r2SCAN run on antifluorite dimagnesium silicide finished: magnetic moment per atom = 0.0 μB per atom
HSE06 run on Mg2GaSbN4 in Pc finished: calculated band gap Eg = 2.9 eV
r2SCAN run on Th4N4S3 in Amm2 finished: magnetic moment per atom = 0.0 μB per atom
r2SCAN run on LaGaGeO5 in Pbam, (011)-oriented surface finished: surface energy per unit area = 1.2 J/m²
r2SCAN run on Zr2CuGa3 in Cm, (111) surface finished: surface energy per unit area = 1.6 J/m²
HSE06 run on Zn2W3O8 in P6_3mc finished: calculated minimum direct energy gap = 3.08 eV, calculated E_gap with SO coupling = 2.93 eV
r2SCAN+rVV10 run on NaCaIn4N4 in P2/m, (10-2)-oriented surface finished: surface energy per unit area = 1.0 J/m²
Boltzmann equation in the hybrid HSE06+D3 run on BeNH in P4/nmm, temperature: 300 finished: average κL at 300 K (HSE06, BTE) = 95.99 W/(m K), LTC in the most thermally resistive direction at 300 K from the phonon Boltzmann equation at the HSE06 level = 11.18 W/(m K), HSE06 Boltzmann-transport lattice thermal conductivity anisotropy (highest/lowest direction) at 300 K = 12.38, average phonon linewidth-to-frequency ratio at 300 K from the Boltzmann transport equation with HSE06 = 0.97 %, relative coherence contribution to the lattice thermal conductivity at 300 K (BTE, HSE06) = 0.54 %
r2SCAN run on Na2CaTi3W3FeCo5As9 in Cm finished: modulus of rigidity (G) = 55 GPa, E = 139 GPa
r2SCAN run on CaYHf2N4 in Imma finished: smallest principal plasma frequency ħω_p = 4.68 eV, plasma frequency anisotropy ωp,mid/ωp,max along the principal axes = 0.99, solar absorptivity of a planar surface = 50 %, visible light transmittance of a film 10 nm thick = 94 %, localised surface plasmon Q factor (−ε1/ε2) for 633 nm light = 0.00, spectral reflectance at 633 nm = 2 %
HSE06, on the structure from r2SCAN run on Gd6WO12 in R-3 finished: optical dielectric constant = 4.14
r2SCAN+rVV10 run on FeSeS in Pbca finished: K0 = 142 GPa
r2SCAN run on Tl3TaO4 in I-43m, (310) surface (remark: perhaps lowered by a distortion) finished: surface energy per unit area = 0.2 J/m²
r2SCAN run on As2TeS2 in P2_1, carriers: holes, per-atom: 0.1 finished: r2SCAN superconducting transition temperature at a doping of 0.1 holes per atom = 4.4 K, r2SCAN superconducting transition temperature from anisotropic theory with 0.1 holes per atom = 4.9 K, EPC constant λ at a p-type doping level of 0.1 holes/atom (r2SCAN) = 0.86, logarithmic average phonon frequency ω_log at 0.1 holes per atom in r2SCAN = 7.5 meV
HSE06 run on InAl4N5 in Pna21 finished: magnetic moment per atom = 0.0 μB per atom
phonons alone in r2SCAN, at 300 K run on TiMo2ZnC2 in P63/mmc, spin-orbit: if heavy finished: phonon contribution to the electrical resistivity at 300 K at the r2SCAN level, with any spin-orbit coupling (SOC) correction included = 40.46 μΩ cm, electron λ_mfp (300 K, r2SCAN, any SOC correction applied) = 5.6 nm